Simulation summary

I6Na2PbSr [R3] by WC -> average volume per atom 41 Å^3/atom